First-principles data

1. ZnBe$_{3}$Te$_{4}$ in P$\bar{4}$3m, beryllium interstitial: hybrid DFT (HSE06) (remark: further charges may be stable) (1+/2+) CTL above the VBM 1.02 eV, (1+/2+) CTL below the CBM 1.69 eV, (0/1+) CTL above the VBM 1.46 eV, (0/1+) CTL below the CBM 1.25 eV
2. AlTaO$_{4}$ in C2/m, oxygen interstitial: r2SCAN with HSE06 band edges (remark: further charges may be stable) (1+/2+) CTL above the VBM 0.13 eV
3. theta-Al$_{2}$O$_{3}$, oxygen divacancy: hybrid DFT (HSE06) (remark: at or just beyond a band edge in HSE06) (2−/1−) CTL above the VBM 6.81 eV, (2−/1−) CTL below the CBM -0.24 eV
4. SrMgGe in Pnma, Ge vacancy: DD-RSH-CAM (remark: further charges may be stable) (1+/2+) CTL above the VBM 0.07 eV, (1+/2+) CTL below the CBM 0.23 eV
5. Y$_{5}$ScN$_{6}$ in C2/m, nitrogen interstitial: hybrid DFT (HSE06) (0/1+) CTL above the VBM 0.49 eV, (0/1+) CTL below the CBM 0.58 eV, (1−/0) CTL above the VBM 0.49 eV, (1−/0) CTL below the CBM 0.58 eV
6. CaGe4O9 in C2, Ge on Ca's site: r2SCAN with HSE06 band edges (0/2+) CTL above the VBM 1.90 eV, (0/2+) CTL below the CBM 3.27 eV
7. Ag$_{2}$InAlSe$_{4}$ in I$\bar{4}$, chromium substitutional on indium: DD-RSH-CAM (1−/0) CTL above the VBM 0.83 eV, (1−/0) CTL below the CBM 1.27 eV
8. CuNb$_{3}$O$_{8}$ in P2$_{1}$/c, tungsten substitutional on niobium, site 4e at 0.25 0.75 0.42: hybrid DFT (HSE06) (remark: further charges may be stable) (0/1+) CTL above the VBM 1.26 eV, (0/1+) CTL below the CBM 0.52 eV, (1−/0) CTL above the VBM 1.46 eV, (1−/0) CTL below the CBM 0.32 eV
9. Sr$_{3}$SbBO$_{3}$ in P6$_{3}$/mmc, nitrogen substitutional on oxygen: DD-RSH-CAM (remark: further charges may be stable) (1−/0) CTL above the VBM 0.87 eV, (1−/0) CTL below the CBM 2.64 eV
10. zircon-type LuVO4 in I41/amd, Cl on O's site: r2SCAN with HSE06 band edges (remark: further charges may be stable) (0/1+) CTL above the VBM 3.36 eV
11. 2H-MoS2 in P63/mmc, B on Mo's site: hybrid DFT (HSE06) (remark: further charges may be stable) (1−/0) CTL above the VBM 0.31 eV, (1−/0) CTL below the CBM 1.03 eV
12. cubic double perovskite Ba$_{2}$MgWO$_{6}$, tungsten vacancy: r2SCAN with HSE06 band edges (2+/3+) CTL above the VBM 1.63 eV, (2+/3+) CTL below the CBM 2.69 eV, (1+/2+) CTL above the VBM 1.67 eV, (1+/2+) CTL below the CBM 2.65 eV
13. rutile TiO$_{2}$ in P4$_{2}$/mnm, carbon substitutional on titanium: r2SCAN with HSE06 band edges (0/4+) CTL above the VBM 0.70 eV, (0/4+) CTL below the CBM 2.68 eV
14. KCuZrSe$_{3}$ in Cmcm, samarium substitutional on copper: hybrid DFT (HSE06) (remark: further charges may be stable; 4f levels left out) (1+/2+) CTL above the VBM 1.00 eV, (1+/2+) CTL below the CBM 0.02 eV
15. AgAlSiSe$_{4}$ in I$\bar{4}$, titanium substitutional on aluminum: DD-RSH-CAM (0/1+) CTL above the VBM 0.61 eV, (1−/0) CTL below the CBM 1.36 eV
16. Sb$_{2}$S$_{3}$ in C2/m, manganese substitutional on antimony, site 4i at 0.13 0 0.49: r2SCAN+rVV10 with HSE06 band edges (remark: further charges may be stable) (0/1+) CTL above the VBM 0.23 eV
17. altaite (PbTe), lead interstitial: DD-RSH-CAM (remark: further charges may be stable) (0/2+) CTL above the VBM 0.85 eV, (0/2+) CTL below the CBM 0.08 eV
18. CuCdGaS$_{3}$ in Cm, hydrogen interstitial: hybrid DFT (HSE06) (1−/1+) CTL above the VBM 1.08 eV, (1−/1+) CTL below the CBM 0.33 eV
19. La$_{6}$WO$_{12}$ in R$\bar{3}$, gadolinium substitutional on lanthanum: r2SCAN with HSE06 band edges (remark: further charges may be stable; 4f levels left out) (1+/2+) CTL above the VBM 0.78 eV, (0/1+) CTL above the VBM 0.90 eV
20. LaSbO4 in P21/c, Si on Sb's site: r2SCAN with HSE06 band edges (remark: further charges may be stable) (1−/1+) CTL above the VBM 1.60 eV, (1−/1+) CTL below the CBM 3.36 eV
21. diamond cubic Si in Fd$\bar{3}$m, hydrogen interstitial: hybrid DFT (HSE06) (1−/1+) CTL above the VBM 0.81 eV, (1−/1+) CTL below the CBM 0.34 eV
22. V$_{2}$O$_{5}$ in Cc, erbium substitutional on vanadium, site 4a at 0 0.13 0: r2SCAN with HSE06 band edges (remark: 4f levels left out) (3+/4+) CTL above the VBM 0.81 eV, (3+/4+) CTL below the CBM 2.16 eV
23. hexagonal BN, aluminum interstitial: hybrid DFT (HSE06) (remark: further charges may be stable) (1+/3+) CTL above the VBM 1.61 eV, (1+/3+) CTL below the CBM 3.91 eV, (0/1+) CTL above the VBM 4.14 eV, (0/1+) CTL below the CBM 1.38 eV, (1−/0) CTL above the VBM 4.70 eV, (1−/0) CTL below the CBM 0.82 eV
24. AgCuZnSiTe4 in I-4, F on Te's site: hybrid DFT (HSE06) (remark: further charges may be stable) (1−/1+) CTL above the VBM 0.92 eV, (1−/1+) CTL below the CBM 0.06 eV
25. GeAsSe in C2/m, fluorine substitutional on selenium: hybrid DFT (HSE06) (1−/1+) CTL above the VBM 0.37 eV, (1−/1+) CTL below the CBM 0.72 eV
26. thortveitite-type In$_{2}$Si$_{2}$O$_{7}$, indium-on-silicon antisite: hybrid DFT (HSE06) (remark: further charges may be stable) (0/1+) CTL above the VBM 0.39 eV, (0/1+) CTL below the CBM 4.32 eV
27. SrMgNiH$_{4}$ in P2$_{1}$3, strontium vacancy: DD-RSH-CAM (remark: further charges may be stable) (1−/0) CTL above the VBM 2.63 eV, (1−/0) CTL below the CBM 0.56 eV, (2−/1−) CTL above the VBM 2.81 eV, (2−/1−) CTL below the CBM 0.38 eV
28. ScNbO$_{4}$ in Pnc2, niobium-on-scandium antisite: r2SCAN with HSE06 band edges (1+/2+) CTL above the VBM 3.88 eV, (1+/2+) CTL below the CBM 1.04 eV, (0/1+) CTL above the VBM 4.29 eV, (0/1+) CTL below the CBM 0.63 eV, (1−/0) CTL above the VBM 4.42 eV, (1−/0) CTL below the CBM 0.50 eV
29. In$_{3}$PO$_{4}$ in P6$_{3}$, indium interstitial: DD-RSH-CAM (1−/1+) CTL above the VBM 1.00 eV, (1−/1+) CTL below the CBM 0.30 eV
30. beta-Si$_{3}$N$_{4}$, complex formed by an oxygen substitutional on nitrogen and a carbon substitutional on nitrogen: hybrid DFT (HSE06) (remark: the host may rearrange around C_N–O_N(-2)) (2−/0) CTL above the VBM 4.54 eV, (2−/0) CTL below the CBM 1.24 eV
31. monoclinic HfO$_{2}$ in P2$_{1}$/c, complex formed by a carbon substitutional on oxygen and a barium substitutional on hafnium: hybrid DFT (HSE06) (remark: the host may rearrange around Ba_Hf–C_O(+6); Ba_Hf–C_O(+6) may not be converged; the host may rearrange around Ba_Hf–C_O(+4); Ba_Hf–C_O(+4) may not be converged) (4+/6+) CTL above the VBM 0.41 eV, (4+/6+) CTL below the CBM 5.31 eV
32. In$_{2}$AlAs$_{3}$ in I$\bar{4}$m2, oxygen substitutional on arsenic, site 4f at 0 0.5 0.57: hybrid DFT (HSE06) (1−/1+) CTL above the VBM 0.79 eV, (1−/1+) CTL below the CBM 0.33 eV